Computed values

Ba3Sn2S7 (space group P21/c); r2SCAN+rVV10; single-axis rms displacement u_rms (Ba, 298 K) 0.123 Å; single-axis rms displacement u_rms (Sn, 298 K) 0.110 Å; single-axis rms displacement u_rms (S, 298 K) 0.133 Å
Co3NiSi8 (space group Pm-3m); r²SCAN; single-axis rms displacement u_rms (Co, 298 K) 0.060 Å; single-axis rms displacement u_rms (Ni, 298 K) 0.064 Å; single-axis rms displacement u_rms (Si, 298 K) 0.066 Å
Hf2Al (space group #140); r²SCAN; single-axis rms displacement u_rms (Hf, 298 K) 0.075 Å; single-axis rms displacement u_rms (Al, 298 K) 0.075 Å
CsDyCdTe3 (space group Cmcm); r2SCAN+rVV10; single-axis rms displacement u_rms (Cs, 298 K) 0.160 Å; single-axis rms displacement u_rms (Dy, 298 K) 0.115 Å; single-axis rms displacement u_rms (Cd, 298 K) 0.134 Å; single-axis rms displacement u_rms (Te, 298 K) 0.118 Å
pyrite-type palladium diarsenide; r²SCAN; single-axis rms displacement u_rms (Pd, 298 K) 0.063 Å; single-axis rms displacement u_rms (As, 298 K) 0.069 Å
C8H10O8P2U (space group P21/c); r2SCAN+rVV10; single-axis rms displacement u_rms (U, 298 K) 0.106 Å; single-axis rms displacement u_rms (H, 298 K) 0.199 Å; single-axis rms displacement u_rms (C, 298 K) 0.133 Å; single-axis rms displacement u_rms (P, 298 K) 0.118 Å; single-axis rms displacement u_rms (O, 298 K) 0.150 Å
Ba3GdInS6 (space group R-3c); r2SCAN+rVV10; single-axis rms displacement u_rms (Ba, 298 K) 0.098 Å; single-axis rms displacement u_rms (Gd, 298 K) 0.087 Å; single-axis rms displacement u_rms (In, 298 K) 0.087 Å; single-axis rms displacement u_rms (S, 298 K) 0.097 Å
LiSrSbS3 (space group #14); r²SCAN; single-axis rms displacement u_rms (Li, 298 K) 0.171 Å; single-axis rms displacement u_rms (Sr, 298 K) 0.117 Å; single-axis rms displacement u_rms (Sb, 298 K) 0.112 Å; single-axis rms displacement u_rms (S, 298 K) 0.123 Å
AgCd2GaSe4 (space group I-42m); r2SCAN+rVV10; single-axis rms displacement u_rms (Ag, 298 K) 0.185 Å; single-axis rms displacement u_rms (Cd, 298 K) 0.148 Å; single-axis rms displacement u_rms (Ga, 298 K) 0.117 Å; single-axis rms displacement u_rms (Se, 298 K) 0.127 Å
trigonal lithium hexafluorozirconate; r²SCAN; single-axis rms displacement u_rms (Li, 298 K) 0.120 Å; single-axis rms displacement u_rms (Zr, 298 K) 0.077 Å; single-axis rms displacement u_rms (F, 298 K) 0.104 Å
Ba2FeSbO6 (space group Fm-3m); r2SCAN+U; single-axis rms displacement u_rms (Ba, 298 K) 0.070 Å; single-axis rms displacement u_rms (Fe, 298 K) 0.066 Å; single-axis rms displacement u_rms (Sb, 298 K) 0.050 Å; single-axis rms displacement u_rms (O, 298 K) 0.080 Å
Ba2YAuO6 (space group #225); r²SCAN; single-axis rms displacement u_rms (Ba, 298 K) 0.083 Å; single-axis rms displacement u_rms (Y, 298 K) 0.060 Å; single-axis rms displacement u_rms (Au, 298 K) 0.048 Å; single-axis rms displacement u_rms (O, 298 K) 0.097 Å
Ta3Se4 (space group #176); r²SCAN; single-axis rms displacement u_rms (Ta, 298 K) 0.068 Å; single-axis rms displacement u_rms (Se, 298 K) 0.073 Å
Sc3AlO6 (space group #148); r²SCAN; single-axis rms displacement u_rms (Sc, 298 K) 0.059 Å; single-axis rms displacement u_rms (Al, 298 K) 0.059 Å; single-axis rms displacement u_rms (O, 298 K) 0.068 Å
AgNiRuF6 (space group P-31c); r2SCAN+U; single-axis rms displacement u_rms (Ag, 298 K) 0.123 Å; single-axis rms displacement u_rms (Ni, 298 K) 0.111 Å; single-axis rms displacement u_rms (Ru, 298 K) 0.105 Å; single-axis rms displacement u_rms (F, 298 K) 0.139 Å
LaBiSnO6 (space group P-31c); r²SCAN; single-axis rms displacement u_rms (La, 298 K) 0.082 Å; single-axis rms displacement u_rms (Bi, 298 K) 0.068 Å; single-axis rms displacement u_rms (Sn, 298 K) 0.070 Å; single-axis rms displacement u_rms (O, 298 K) 0.092 Å